First-principles data

| compound | case | functional | remark | length of the shortest titanium–silicon bond [angstrom] | largest bonded Ti–Si distance [angstrom] | Ti–C(ads) bond length [angstrom] |
|---|---|---|---|---|---|---|
| clean C54 TiSi2(001) surface | surface Ti atom (bonded to 7 Si, and to C of the adsorbate; level with the adsorbate-free surface's top heavy atom) beside intact adsorbed SiMe3(NHSiMe3), coverage 0.64 per nm² | r2SCAN+rVV10 | the thin slab distorts; the surface is metastable, as it has a lower form; a bond of the surface opens | 2.55 | 2.86 | 2.55 |